Relaxed structures from a DFT study of O on As's site next to interstitial H in AlAs (F-43m)

They can include metastable forms, forms that only their symmetry keeps from distorting, and reference structures, such as a clean host or a free molecule. Many lattices were held, and may come from another functional. Learned potentials proposed many of the starting structures, and made any amorphous part.

A supercell with the defect (32 Al, 31 As, 1 H and 1 O atoms, charge +2), relaxed in r2SCAN:
65
Lattice="0 0 11.3573 0 11.3574 0 -11.3574 0 0" pbc="T T T"
Al -2.795 2.847 0.011
Al -5.672 5.684 0.003
Al -0.003 5.623 0.056
As -9.902 1.389 1.409
As -4.325 1.471 1.367
As -7.11 4.272 1.41
As -9.949 7.092 1.417
As -4.227 7.077 1.425
As -7.068 9.904 1.384
As -1.379 9.946 1.437
As -1.362 4.124 1.549
Al -3.263 11.007 2.477
Al -5.747 2.833 2.847
Al -8.547 5.658 2.833
Al -2.792 5.658 2.831
Al -5.709 8.452 2.822
Al -8.477 11.313 2.8
Al -11.337 8.484 2.871
Al -11.231 2.684 2.991
H -0.821 0.602 3.459
O -0.545 1.267 4.122
As -4.297 4.285 4.212
As -9.899 9.925 4.235
As -7.136 1.419 4.253
As -9.931 4.244 4.315
As -7.134 7.078 4.257
As -1.418 7.089 4.262
As -4.315 9.891 4.299
Al -11.231 0.137 5.538
Al -5.735 0.016 5.664
Al -8.467 2.875 5.719
Al -11.347 5.705 5.682
Al -5.686 5.724 5.693
Al -8.512 8.512 5.695
Al -2.792 8.527 5.68
Al -3.163 3.161 5.991
As -1.37 10.062 6.967
As -4.286 1.381 7.12
As -9.93 1.471 7.085
As -7.063 4.291 7.128
As -1.389 4.288 7.133
As -9.937 7.107 7.107
As -4.232 7.127 7.095
As -7.097 9.938 7.1
Al -11.347 2.832 8.549
Al -8.516 5.695 8.535
Al -5.668 8.523 8.518
Al -0.001 8.568 8.469
Al -8.539 11.348 8.496
Al -2.789 11.352 8.501
Al -5.684 2.857 8.562
Al -2.845 5.721 8.56
As -7.134 1.424 9.914
As -1.419 1.421 9.937
As -9.942 4.269 9.943
As -7.082 7.102 9.937
As -1.378 7.108 9.949
As -9.945 9.937 9.928
As -4.227 9.945 9.915
As -4.235 4.262 9.965
Al -11.339 0.02 11.328
Al -8.524 8.501 11.339
Al -2.839 8.496 11.336
Al -5.711 11.343 11.289
Al -8.521 2.852 11.352

A supercell with the defect (32 Al, 31 As, 1 H and 1 O atoms, charge +2), relaxed in HSE06:
65
Lattice="0 0 11.3573 0 11.3574 0 -11.3574 0 0" pbc="T T T"
Al -2.793 2.847 0.013
Al -5.671 5.683 0.004
Al -0.004 5.623 0.056
As -9.9 1.387 1.407
As -4.329 1.471 1.363
As -7.109 4.271 1.411
As -9.949 7.092 1.417
As -4.227 7.076 1.425
As -7.065 9.903 1.384
As -1.377 9.942 1.434
As -1.36 4.124 1.549
Al -3.271 10.997 2.468
Al -5.748 2.83 2.848
Al -8.547 5.658 2.833
Al -2.791 5.657 2.83
Al -5.709 8.449 2.825
Al -8.476 11.31 2.797
Al -11.337 8.482 2.872
Al -11.226 2.686 2.989
H -0.817 0.609 3.456
O -0.548 1.271 4.118
As -4.3 4.288 4.21
As -9.899 9.925 4.233
As -7.139 1.418 4.253
As -9.929 4.245 4.317
As -7.136 7.078 4.258
As -1.419 7.087 4.263
As -4.317 9.887 4.3
Al -11.229 0.142 5.534
Al -5.736 0.016 5.663
Al -8.465 2.876 5.721
Al -11.347 5.705 5.683
Al -5.686 5.726 5.692
Al -8.513 8.513 5.695
Al -2.789 8.527 5.682
Al -3.173 3.171 6.001
As -1.366 10.064 6.966
As -4.289 1.38 7.123
As -9.929 1.473 7.086
As -7.061 4.291 7.129
As -1.389 4.292 7.138
As -9.937 7.107 7.107
As -4.231 7.127 7.095
As -7.096 9.938 7.101
Al -8.515 5.694 8.535
Al -5.668 8.522 8.519
Al -0.002 8.569 8.468
Al -8.54 11.347 8.495
Al -2.787 11.351 8.501
Al -11.347 2.831 8.55
Al -5.685 2.854 8.563
Al -2.845 5.723 8.562
As -7.136 1.423 9.914
As -1.419 1.42 9.938
As -9.942 4.269 9.943
As -7.082 7.101 9.937
As -1.377 7.109 9.949
As -9.944 9.936 9.927
As -4.226 9.945 9.915
As -4.234 4.261 9.965
Al -11.339 0.019 11.328
Al -8.523 8.5 11.34
Al -2.838 8.496 11.337
Al -5.711 11.343 11.286
Al -8.52 2.852 11.351

A supercell with the defect (32 Al, 31 As, 1 H and 1 O atoms, charge +2), relaxed in PBEsol:
65
Lattice="0 0 11.3573 0 11.3574 0 -11.3574 0 0" pbc="T T T"
Al -2.791 2.853 0.012
Al -5.666 5.688 0.003
Al -0.005 5.621 0.06
As -9.896 1.391 1.406
As -4.334 1.483 1.359
As -7.111 4.279 1.407
As -9.951 7.098 1.414
As -4.222 7.08 1.425
As -7.062 9.903 1.383
As -1.366 9.957 1.451
As -1.352 4.118 1.553
Al -3.278 11.006 2.472
Al -5.757 2.833 2.846
Al -8.557 5.656 2.831
Al -2.786 5.657 2.825
Al -5.708 8.448 2.826
Al -8.476 11.308 2.796
Al -11.333 8.482 2.881
Al -11.238 2.668 2.997
H -0.843 0.568 3.432
O -0.574 1.246 4.107
As -4.303 4.292 4.198
As -9.893 9.924 4.239
As -7.146 1.419 4.252
As -9.936 4.239 4.316
As -7.142 7.076 4.256
As -1.42 7.085 4.264
As -4.32 9.883 4.307
Al -11.239 0.14 5.528
Al -5.739 0.019 5.662
Al -8.466 2.878 5.722
Al -11.345 5.707 5.685
Al -5.683 5.725 5.689
Al -8.506 8.514 5.703
Al -2.786 8.526 5.686
Al -3.171 3.171 5.992
As -1.361 10.063 6.965
As -4.283 1.373 7.12
As -9.935 1.473 7.082
As -7.056 4.291 7.129
As -1.386 4.294 7.14
As -9.933 7.107 7.11
As -4.231 7.127 7.095
As -7.089 9.939 7.109
Al -8.51 5.694 8.534
Al -5.66 8.522 8.525
Al -0.002 8.568 8.468
Al -8.544 11.347 8.492
Al -2.783 11.347 8.502
Al -11.348 2.831 8.551
Al -5.677 2.852 8.559
Al -2.844 5.725 8.564
As -7.139 1.425 9.909
As -1.42 1.421 9.939
As -9.943 4.273 9.939
As -7.079 7.103 9.937
As -9.945 9.936 9.928
As -4.22 9.947 9.92
As -4.233 4.263 9.964
As -1.373 7.112 9.956
Al -11.335 0.024 11.328
Al -8.52 2.858 11.348
Al -8.521 8.503 11.339
Al -2.83 8.508 11.35
Al -5.709 11.347 11.286

A supercell with the defect (32 Al, 31 As, 1 H and 1 O atoms, charge +2), relaxed in RPBE:
65
Lattice="0 0 11.3573 0 11.3574 0 -11.3574 0 0" pbc="T T T"
Al -2.788 2.853 0.009
Al -5.663 5.685 0
Al -0.002 5.622 0.056
As -9.903 1.393 1.416
As -4.326 1.487 1.364
As -7.109 4.279 1.406
As -9.947 7.099 1.411
As -4.221 7.08 1.423
As -7.06 9.904 1.384
As -1.365 9.954 1.446
As -1.354 4.123 1.548
Al -3.281 10.998 2.464
Al -5.755 2.833 2.847
Al -8.553 5.659 2.83
Al -2.786 5.659 2.821
Al -5.703 8.451 2.828
Al -8.477 11.309 2.797
Al -11.331 8.484 2.877
Al -11.253 2.679 2.997
H -0.961 0.625 3.485
O -0.645 1.286 4.145
As -4.29 4.281 4.196
As -9.9 9.931 4.241
As -7.141 1.416 4.252
As -9.934 4.24 4.312
As -7.136 7.075 4.258
As -1.415 7.083 4.26
As -4.31 9.884 4.31
Al -11.253 0.14 5.537
Al -5.735 0.015 5.66
Al -8.465 2.876 5.719
Al -11.339 5.706 5.683
Al -5.673 5.718 5.685
Al -8.506 8.517 5.7
Al -2.782 8.52 5.685
Al -3.147 3.15 5.975
As -1.363 10.057 6.969
As -4.273 1.367 7.112
As -9.932 1.469 7.082
As -7.05 4.286 7.124
As -1.379 4.288 7.134
As -9.928 7.107 7.109
As -4.227 7.123 7.094
As -7.087 9.938 7.109
Al -8.504 5.691 8.53
Al -5.658 8.52 8.523
Al 0 8.565 8.469
Al -8.541 11.347 8.493
Al -2.781 11.344 8.504
Al -11.343 2.829 8.551
Al -5.67 2.846 8.552
Al -2.839 5.716 8.556
As -7.135 1.426 9.911
As -1.418 1.419 9.938
As -9.938 4.274 9.939
As -7.076 7.101 9.936
As -9.943 9.936 9.928
As -4.219 9.945 9.921
As -4.23 4.258 9.959
As -1.373 7.107 9.952
Al -11.333 0.024 11.33
Al -8.517 8.504 11.337
Al -2.825 8.507 11.348
Al -5.704 11.349 11.29
Al -8.521 2.856 11.352
